DFT results

Mg4Rh2Ag3 (space group P-3m1)
functional: PET-MAD-S 1.6 (machine-learned potential)
cell volume per atom: 16 Å³ per atom

La₃Pd₂Ge₂ (space group #71)
functional: r2SCAN meta-GGA
cell volume per atom: 25 Å³ per atom